DFT results

- amorphous In-Ga-Zn oxide (In:Ga:Zn = 2:1:1), Zn atom (bonded to 5 O; 3.73 Å from the defect) at an O vacancy holding one H (charge +1; as H on metal; the missing O was bonded to 2 Ga and 1 Zn; nearest metals Ga at 1.9 Å, Zn at 1.9 Å, Ga at 2.4 Å, Ga at 2.4 Å and Ga at 3.4 Å): LAK on r2SCAN geometries (remark: such values missed their lab check; a learned potential made the glass) C_Q(⁶⁷Zn) -20.6 MHz
- amorphous gallium-zinc oxide (1:1 Ga:Zn), Zn atom (bonded to 4 O; 2.48 Å from the defect) at an O vacancy (charge 0; the missing O was bonded to 1 Ga and 3 Zn; nearest metals Zn at 1.5 Å, Ga at 1.7 Å, Zn at 1.8 Å, Zn at 2.5 Å and Ga at 3.3 Å): r²SCAN (remark: such values missed their lab check; a learned potential made the glass) C_Q(⁶⁷Zn) 28.3 MHz, η (EFG) 0.64